Simulation summary

| compound | space group | method | remark | m_e* [m_e] |
|---|---|---|---|---|
| Sb2O2S | P21/m | LDA | - | 0.43 |
| CsPN2 | Fd-3m | vdW-DF-cx | - | 0.43 |
| BaCa2Bi2 intermetallic | P-3m1 | WC | - | 0.48 |
| Cs2Ag2HfSe3S | P1 | PBEsol | - | 0.31 |
| Cd4PbS3Se2 | Imm2 | PBEsol | - | 0.69 |
| Rb4TeSeS4 | Cm | r²SCAN+D3(BJ) | - | 0.59 |
| Ca2Al4SeS7 | Pm | r²SCAN | - | 0.81 |
| ordered Sr0.5Ba0.5F2 | R-3m | r²SCAN | - | 0.51 |
| In2Al2P3Sb | Pmm2 | vdW-DF-C09 | - | 0.11 |
| lithium yttrium platinum silicide (LiYPtSi) | F-43m | PBEsol | - | 0.51 |
| In2C3N6 | R32 | LDA | - | 1.38 |
| barium strontium indium oxide (Ba2SrIn2O6) | C2/m | PBEsol | - | 0.44 |
| magnesium zinc telluride (MgZn5Te6) | P3m1 | r²SCAN+D3(BJ) | - | 0.13 |
| Ba2SrCaSe4 | P2/m | PBEsol | doubtful | 0.40 |
| cesium potassium lithium telluride (CsKLi2Te2) | P4mm | PBEsol | - | 0.25 |
| cadmium magnesium zinc sulfide (Cd2Mg3ZnS6) | P1 | HSE06 | - | 0.23 |
| Sn2SiS3Se3 | P3m1 | LDA | doubtful: the gap is so narrow that the bands may be inverted | 0.47 |
| HgGaAsS | R3m | HSE06 | - | 0.07 |
| potassium lithium antimonide (KLi2Sb) | R3m | PBEsol | - | 0.18 |
| CuCdGaS3 | Cm | HSE06 | - | 0.17 |
| yttrium tungsten nitride (YWN3) | Pm | EV93 | - | 0.31 |
| Li2TlRhO4 | P2/m | HSE06 | - | 0.53 |
| barium strontium bismuth bromide (BaSrBiBr) | R-3m | PBEsol | - | 0.20 |
| Ac2NTeI | C2/m | mBEEF | - | 0.44 |